First-principles data

According to r2SCAN+rVV10, Sr2VN3 (C2/c) has a closest approach in energy of the next band to the lowest conduction band in the vicinity of the CBM of 0.06 eV, an electron effective mass in the lightest direction of 0.41 m₀, a maximum directional electron effective mass of 3.91 m₀, a splitting between the spin-up and spin-down conduction band minima of 0.00 eV, an energy separation to the next conduction band at the CBM of 0.24 eV and a minimum splitting between the top two valence bands near the VBM of 0.01 eV.
At the r2SCAN+rVV10 level, kesterite-type copper magnesium tin selenide shows a closest approach in energy of the next band to the lowest conduction band in the vicinity of the CBM of 1.51 eV, an electron effective mass in the lightest direction of 0.09 m₀, a maximum directional electron effective mass of 0.09 m₀, a splitting between the spin-up and spin-down conduction band minima of 0.00 eV, an energy separation to the next conduction band at the CBM of 1.59 eV and a minimum splitting between the top two valence bands near the VBM of 0.00 eV.
According to r2SCAN+rVV10, Tl2Ge2Se5 (C2/c) has a closest approach in energy of the next band to the lowest conduction band in the vicinity of the CBM of 0.05 eV, an electron effective mass in the lightest direction of 0.82 m₀, a maximum directional electron effective mass of 1.98 m₀, a splitting between the spin-up and spin-down conduction band minima of 0.00 eV, an energy separation to the next conduction band at the CBM of 0.29 eV and a minimum splitting between the top two valence bands near the VBM of 0.03 eV.
At the r2SCAN+rVV10 level, ZnSrSe2 (P-4m2) shows a closest approach in energy of the next band to the lowest conduction band in the vicinity of the CBM of 1.19 eV, an electron effective mass in the lightest direction of 0.20 m₀, a maximum directional electron effective mass of 0.24 m₀, a splitting between the spin-up and spin-down conduction band minima of 0.00 eV, an energy separation to the next conduction band at the CBM of 1.24 eV and a minimum splitting between the top two valence bands near the VBM of 0.00 eV.
According to r2SCAN+rVV10, TlNaS3 (Cmc21) has a closest approach in energy of the next band to the lowest conduction band in the vicinity of the CBM of 0.76 eV, an electron effective mass in the lightest direction of 0.28 m₀, a maximum directional electron effective mass of 2.90 m₀, a splitting between the spin-up and spin-down conduction band minima of 0.00 eV, an energy separation to the next conduction band at the CBM of 0.92 eV and a minimum splitting between the top two valence bands near the VBM of 0.02 eV.
According to r2SCAN+U+rVV10, CrTlO3 (Pnma) has a closest approach in energy of the next band to the lowest conduction band in the vicinity of the CBM of 1.80 eV, an electron effective mass in the lightest direction of 0.35 m₀, a maximum directional electron effective mass of 0.39 m₀, a splitting between the spin-up and spin-down conduction band minima of 0.00 eV, an energy separation to the next conduction band at the CBM of 1.91 eV and a minimum splitting between the top two valence bands near the VBM of 0.04 eV.
At the r2SCAN+rVV10 level, ZnCaSe2 (P-4m2) shows a closest approach in energy of the next band to the lowest conduction band in the vicinity of the CBM of 0.99 eV, an electron effective mass in the lightest direction of 0.21 m₀, a maximum directional electron effective mass of 0.25 m₀, a splitting between the spin-up and spin-down conduction band minima of 0.00 eV, an energy separation to the next conduction band at the CBM of 1.05 eV and a minimum splitting between the top two valence bands near the VBM of 0.00 eV.
According to r2SCAN+rVV10, ZnLaCsS3 (Cmcm) has a closest approach in energy of the next band to the lowest conduction band in the vicinity of the CBM of 0.09 eV, an electron effective mass in the lightest direction of 0.36 m₀, a maximum directional electron effective mass of 6.21 m₀, a splitting between the spin-up and spin-down conduction band minima of 0.00 eV, an energy separation to the next conduction band at the CBM of 0.47 eV and a minimum splitting between the top two valence bands near the VBM of 0.00 eV.
At the r2SCAN+rVV10 level, lead cyanamide (Pnma) shows a closest approach in energy of the next band to the lowest conduction band in the vicinity of the CBM of 0.00 eV, an electron effective mass in the lightest direction of 0.45 m₀, a maximum directional electron effective mass of 0.65 m₀, a splitting between the spin-up and spin-down conduction band minima of 0.00 eV, an energy separation to the next conduction band at the CBM of 0.00 eV and a minimum splitting between the top two valence bands near the VBM of 0.00 eV.
According to r2SCAN+rVV10, tetragonal potassium azide (I4/mcm) has a closest approach in energy of the next band to the lowest conduction band in the vicinity of the CBM of 0.05 eV, an electron effective mass in the lightest direction of 1.04 m₀, a maximum directional electron effective mass of 2.07 m₀, a splitting between the spin-up and spin-down conduction band minima of 0.00 eV, an energy separation to the next conduction band at the CBM of 0.06 eV and a minimum splitting between the top two valence bands near the VBM of 0.26 eV.
At the r2SCAN+rVV10 level, SnSeS (P21/c) shows a closest approach in energy of the next band to the lowest conduction band in the vicinity of the CBM of 0.49 eV, an electron effective mass in the lightest direction of 0.25 m₀, a maximum directional electron effective mass of 0.34 m₀, a splitting between the spin-up and spin-down conduction band minima of 0.00 eV, an energy separation to the next conduction band at the CBM of 0.59 eV and a minimum splitting between the top two valence bands near the VBM of 0.09 eV.
According to r2SCAN+rVV10, bismuth thiophosphate (Ibca) has a closest approach in energy of the next band to the lowest conduction band in the vicinity of the CBM of 0.03 eV, an electron effective mass in the lightest direction of 0.30 m₀, a maximum directional electron effective mass of 1.18 m₀, a splitting between the spin-up and spin-down conduction band minima of 0.00 eV, an energy separation to the next conduction band at the CBM of 0.14 eV and a minimum splitting between the top two valence bands near the VBM of 0.00 eV.
At the r2SCAN+U+rVV10 level, perovskite erbium chromite shows a closest approach in energy of the next band to the lowest conduction band in the vicinity of the CBM of 0.00 eV, an electron effective mass in the lightest direction of 1.20 m₀, a maximum directional electron effective mass of 1.76 m₀, a splitting between the spin-up and spin-down conduction band minima of 0.00 eV, an energy separation to the next conduction band at the CBM of 0.04 eV and a minimum splitting between the top two valence bands near the VBM of 0.00 eV.
According to r2SCAN+rVV10, AgY2KS4 (Cmcm) has a closest approach in energy of the next band to the lowest conduction band in the vicinity of the CBM of 0.00 eV, an electron effective mass in the lightest direction of 0.36 m₀, a maximum directional electron effective mass of 14.18 m₀, a splitting between the spin-up and spin-down conduction band minima of 0.00 eV, an energy separation to the next conduction band at the CBM of 0.05 eV and a minimum splitting between the top two valence bands near the VBM of 0.13 eV.
At the r2SCAN+rVV10 level, RbNd2AgS4 (Cmcm) shows a closest approach in energy of the next band to the lowest conduction band in the vicinity of the CBM of 0.00 eV, an electron effective mass in the lightest direction of 0.35 m₀, a maximum directional electron effective mass of 4.53 m₀, a splitting between the spin-up and spin-down conduction band minima of 0.00 eV, an energy separation to the next conduction band at the CBM of 0.10 eV and a minimum splitting between the top two valence bands near the VBM of 0.07 eV.
At the r2SCAN+rVV10 level, lithium boron nitride (P42/mnm) shows a closest approach in energy of the next band to the lowest conduction band in the vicinity of the CBM of 0.00 eV, an electron effective mass in the lightest direction of 0.58 m₀, a maximum directional electron effective mass of 0.87 m₀, a splitting between the spin-up and spin-down conduction band minima of 0.00 eV, an energy separation to the next conduction band at the CBM of 0.34 eV and a minimum splitting between the top two valence bands near the VBM of 0.00 eV.
At the r2SCAN+rVV10 level, zinc-blende magnesium selenide (F-43m) shows a closest approach in energy of the next band to the lowest conduction band in the vicinity of the CBM of 4.31 eV, an electron effective mass in the lightest direction of 0.22 m₀, a maximum directional electron effective mass of 0.22 m₀, a splitting between the spin-up and spin-down conduction band minima of 0.00 eV, an energy separation to the next conduction band at the CBM of 4.48 eV and a minimum splitting between the top two valence bands near the VBM of 0.00 eV.
At the r2SCAN+rVV10 level, AlGaSrSe4 (P4/nbm) shows a closest approach in energy of the next band to the lowest conduction band in the vicinity of the CBM of 1.78 eV, an electron effective mass in the lightest direction of 0.21 m₀, a maximum directional electron effective mass of 0.47 m₀, a splitting between the spin-up and spin-down conduction band minima of 0.00 eV, an energy separation to the next conduction band at the CBM of 1.96 eV and a minimum splitting between the top two valence bands near the VBM of 0.00 eV.
At the r2SCAN+rVV10 level, ordered InTe0.5S2.5 (P1) shows a closest approach in energy of the next band to the lowest conduction band in the vicinity of the CBM of 0.33 eV, an electron effective mass in the lightest direction of 0.54 m₀, a maximum directional electron effective mass of 7.18 m₀, a splitting between the spin-up and spin-down conduction band minima of 0.00 eV, an energy separation to the next conduction band at the CBM of 0.64 eV and a minimum splitting between the top two valence bands near the VBM of 0.12 eV.
According to r2SCAN+rVV10, ordered Mg0.5Zn0.5Se (P-4m2) has a closest approach in energy of the next band to the lowest conduction band in the vicinity of the CBM of 0.99 eV, an electron effective mass in the lightest direction of 0.17 m₀, a maximum directional electron effective mass of 0.19 m₀, a splitting between the spin-up and spin-down conduction band minima of 0.00 eV, an energy separation to the next conduction band at the CBM of 1.06 eV and a minimum splitting between the top two valence bands near the VBM of 0.00 eV.